When one impact of a neutral 25 eV Ar atom on H-saturated Si(111) (one H per top Si) after 5.2 nm⁻² of exchange, Br replacing H (incident along the surface normal, on a trajectory passing 0.73 Å from the Br atom 2.2 Å above the top and 0.72 Å from the Si atom at the top, substrate at 0 K) is calculated with RPBE on r2SCAN geometries (remark: not checked against measurements; one trajectory, not a mean), the reaction energy for initial slab + free projectile → relaxed slab + outgoing species at rest is 4.16 eV. We ran RPBE on r2SCAN geometries on one impact of a neutral 25 eV Ar atom on W(110) loaded with 7.1 Cl per nm², starting from the bare surface (incident along the normal, aimed at a point 0.1 Å from the highest atom, which is Cl, on a line that passes 0.08 Å from Cl 1.9 Å above the top and 1.30 Å from W 0.1 Å below the top, slab at 0 K) (remark: not checked against measurements; one trajectory, not a mean; too near zero to tell its sign) and found that its reaction energy for initial slab + free projectile → relaxed slab + outgoing species at rest is 0.03 eV.